First-principles data

When a shorted capacitor of polar (Pca21) Hf0.5Zr0.5O2 (001) between V(111) electrodes (8 cation planes thick, ordered alloy, bcc V strained to fit the film, abrupt single-domain model, polarization counted from cubic fluorite, at the interface that the polarization points toward) is calculated with r2SCAN+rVV10 (remark: not checked against measurements; an electrode reconstructed; the film reconstructed here), the areal density of contacts from the film's O to the electrode's V is 16.4 per nm², the shortest length of contacts from the film's O to the electrode's V is 1.90 Å, the mean length of contacts from the film's O to the electrode's V is 2.03 Å, the areal density of contacts from the film's Hf to the electrode's V is 21.5 per nm², the shortest length of contacts from the film's Hf to the electrode's V is 2.69 Å and the mean length of contacts from the film's Hf to the electrode's V is 3.33 Å.